adsorbed CH₂F₂ on a fluorinated monoclinic HfO₂ (-111) surface carrying 18.3 F atoms per nm², coverage 0.76 per nm², intact
functional: r²SCAN+rVV10
remark: the surface is metastable, as it has a lower form
surface deformation energy: 0.23 eV
molecular deformation energy on adsorption: 0.08 eV
interaction energy between the distorted adsorbate and distorted surface: -0.84 eV
nonlocal dispersion component of E_ads: -0.22 eV
adsorption ΔZPE: 0.04 eV
highest harmonic vibrational frequency of the adsorbate: 3172 1/cm

Os (P63/mmc), Nb on Os's site at the I2 stacking fault on (0001)
functional: RPBE on r²SCAN geometries
remark: not checked against measurements
ΔE_seg (site adjacent to the fault plane, nearest position, negative = segregation favored): -0.254 eV

hydrogenated amorphous silicon carbide (SiC:H) with 42% H (modelled as Si40C44H60), reaction Si-CH3 + H2O → Si-OH + CH4 of one molecule with one Si-CH3 bond, at one 1.88 Å bond picked for a low transition state, with the attacked Si bonded to 2 C and 2 Si, and the leaving C to 3 H and 1 Si at angles of 108°, 109° and 114° to the bond, before the molecule comes
functional: r²SCAN+rVV10
remark: the glass is a bond-switching model
attacked-Si Bader charge: 1.65 e
net Bader charge on the departing C: -0.69 e

BiReO4 (Cmcm), r2SCAN structure, axes a < c < b
functional: LAK + Boltzmann transport with a constant mean free path
remark: not checked against measurements
transverse ordinary magnetoresistance Δρ/ρ_0 (three-axis mean, B × mean free path = 100 T·nm): 0.73 %
transverse ordinary magnetoresistance Δρ/ρ_0 (three-axis mean, B × mean free path = 1000 T·nm): 27 %
orbital Δρ_∥/ρ_0 averaged over three axes at Bℓ = 100 T·nm: 0.68 %
orbital Δρ_∥/ρ_0 averaged over three axes at Bℓ = 1000 T·nm: 11 %

gas-phase dissociative electron attachment e⁻ + FeCpH(CO) → FeH(CO)⁻ + Cp
functional: B2GP-PLYP-D3(BJ)//ωB97X-D3(BJ)
remark: not checked against measurements
minimum energy thermochemically required for the reaction at 0 K: 2.88 eV

Hacac(enol)/clean AlN(10-10) adsorption system, coverage 1.08 per nm², intact
functional: HSE06-D3//r²SCAN+rVV10
remark: not checked against measurements; at best metastable, as a reacted form is lower in r2SCAN+rVV10
adsorption energy (negative if bound): -3.45 eV

gas-phase ligand exchange Ir(hfac)(CO)2 + AlH3 → IrH(CO)2 + AlH2(hfac), hfac: hexafluoroacetylacetonate
functional: ωB97X-D3(BJ)
molar entropy of the transition structure for elementary step 2 of 2 on the singlet PES relative to the separated reactants (298 K, 1 bar): -154.2 J/(mol K)
zero-point energy contribution to the transition-state enthalpy relative to the separated reactants (singlet pathway, step 2 of 2): 11.2 kJ/mol

SiCl₂CH₃/ScSi(010) (Sc/Si-terminated, axis convention c < a < b)
functional: r²SCAN+rVV10//rev-vdW-DF2
remark: the same calculation in rev-vdW-DF2 missed its lab check; the program warned about an electronic state; some starts fell apart, so it may be short-lived
ΔE_form (ref. CH₄(g), SiH₄(g), HCl(g), H₂(g)): -3.48 eV